Computed values

Compound & Space group & Method & Remark & Magnetic moment [μB per atom] \\
\hline
potassium carbodiimide & I4/mmm & r²SCAN & - & 0.00 \\
TaNbCo$_{4}$In$_{2}$ & P4/mmm & r²SCAN & - & 0.50 \\
CaFeMo2O8 & P2/c & r2SCAN+U & the magnetic order is undecided & 0.33 \\
Ti$_{2}$CAs & P6$_{3}$/mmc & r²SCAN & - & 0.00 \\
V$_{3}$B & Pm$\bar{3}$n & r²SCAN & - & 0.32 \\
tin hypothiodiphosphate & Cc & r2SCAN+rVV10 & - & 0.00 \\
Mn$_{5}$F$_{16}$ & P$\bar{1}$ & r2SCAN+U & - & 0.90 \\
TiOsP & Pnma & r2SCAN+rVV10 & - & 0.00 \\
Rb$_{2}$InBr$_{5}$ & Cmcm & r2SCAN+rVV10 & - & 0.00 \\
HeCs$_{2}$SiF$_{6}$ & P$\bar{3}$m1 & r2SCAN0 & - & 0.00 \\
SiOS & Cmc21 & r2SCAN+D4 & - & 0.00 \\
Cs$_{2}$MnVF$_{6}$ & P4/mmm & r2SCAN+U & - & 0.00 \\